First-principles data

formula; symmetry; system; method; result; observed
Zn2MgSrF8; Cmmm, No. 65; -; GGA-PBEsol; volume 13 Å³/atom; -
SnPdAu2; I-4m2, No. 119; -; OFR2; "density of states within about 0.2 eV of the Fermi level 0.450 states/eV per atom; mean Fermi velocity 6.986 10⁵ m/s"; -
Co2Ti2Y; I4/mmm, No. 139; (100) facet, t_film = 12.3 Å; GGA-PBEsol; surface energy 2.0 J/m2; -
ZrTiMo2C4; C2/m; (010) surface, 7.7 Å film; HSE; work function 3.6 eV; -
VLaO4; I41/a, No. 88; (001) facet, t_film = 14.8 Å; SCAN+rVV10; ionization potential 7.1 eV; -
GaRh4Sc3; R-3m, No. 166; point defect Ga_Sc× (14-fold site), 32 atoms per supercell, pure elements as reference; r2SCAN+SOC; formation energy 0.7 eV; -
fluorite CaF2; -; (311) facet, t_film = 6.5 Å; r²SCAN; theoretical band gap 6.9 eV; bulk CaF2 (fluorite, Fm-3m): band gap = 12.0 eV
K2CuNbSe4; Fddd; (010) surface, 10.0 Å film; BEEF-vdW; ionization potential 4.9 eV; -
delta′-NbN; P63/mmc; As substituting for Nb, 1 in 24; MACE-MPA-0 (machine-learned potential); substitution energy 5.2 eV; -
Ir3W; Pm-3m, No. 221; point defect V_Ir×, 32-atom host supercell; r²SCAN; "mean outward shift of the defect site's first shell of neighbours -0.046 Å; largest shift of a host atom 0.125 Å"; -
Si4C3Ge; Pmc21, No. 26; (010) facet, t_film = 11.3 Å; r²SCAN; surface energy 1.6 J/m2; -
Pt2Hf2Se5Te3; Pm, No. 6; point defect V_Te× (site 3 of 3), 24-atom host supercell; rVV10; density of states within about 0.4 eV of the Fermi level 0.323 states/eV per atom; -
TiSiO4; P-421m, No. 113; (001) facet, t_film = 11.4 Å; TASK; ionization potential 5.2 eV; -
VRu2Ga; Fm-3m; neutral Ga-on-V antisite, 32-atom cell; r2SCAN+SOC; density of states within about 0.4 eV of the Fermi level 0.321 states/eV per atom; -
InPd6Hf; P4/mmm, No. 123; point defect Pd_Hf×, 32-atom host supercell; r2SCAN+SOC; density of states within about 0.4 eV of the Fermi level 0.636 states/eV per atom; -
CsLaCdTe3; Cmcm; neutral Te vacancy (4-fold site), 36-atom cell; B1WC; "theoretical widest gap near the Fermi level 2.215 eV; theoretical gap between filled and empty levels 2.215 eV"; -